Q: What does ωB97M-V without VV10//ωB97X-D3(BJ) give for gaseous Pt(CO)2(NMe3) (name: dicarbonyl(trimethylamine)platinum) (remark: not checked against measurements)?
A: The electronic contribution to the mean static polarizability is 17.2 Å3.

Task: estimate the ωB97M-V without VV10//ωB97X-D3(BJ) result for gaseous ScCl3(py) (name: trichloro(pyridine)scandium) (remark: not checked against measurements).
Answer: electronic contribution to the mean static polarizability 20.6 Å3

Task: estimate the ωB97M-V without VV10//ωB97X-D3(BJ) result for gaseous SeMe(NiPr2) (name: (diisopropylamido)(methyl)selenium) (remark: not checked against measurements).
Answer: electronic contribution to the mean static polarizability 18.5 Å3

Q: What does ωB97M-V without VV10//ωB97X-D3(BJ) give for gaseous Pt(MeCp)HMe2 (name: hydridodimethyl(methylcyclopentadienyl)platinum) (remark: not checked against measurements)?
A: The electronic contribution to the mean static polarizability is 19.6 Å3.

Task: estimate the ωB97M-V without VV10//ωB97X-D3(BJ) result for gaseous La(NMe2)3 (name: tris(dimethylamido)lanthanum) (remark: not checked against measurements).
Answer: electronic contribution to the mean static polarizability 23.8 Å3

Q: What does ωB97M-V without VV10//ωB97X-D3(BJ) give for gaseous Ti(NMe2)3(OSiH3) (name: tris(dimethylamido)(siloxo)titanium) (remark: not checked against measurements)?
A: The electronic contribution to the mean static polarizability is 26.4 Å3.

Q: What does ωB97M-V without VV10//ωB97X-D3(BJ) give for gaseous Ni(OH)(iPr-amd) (name: (N,N'-diisopropylacetamidinato)(hydroxo)nickel) (remark: not checked against measurements)?
A: The electronic contribution to the mean static polarizability is 21.9 Å3.

Task: estimate the ωB97M-V without VV10//ωB97X-D3(BJ) result for gaseous CoCp(CO)(NMe3) (name: carbonyl(cyclopentadienyl)(trimethylamine)cobalt) (remark: not checked against measurements; a ground state's spin is unsure).
Answer: electronic contribution to the mean static polarizability 21.3 Å3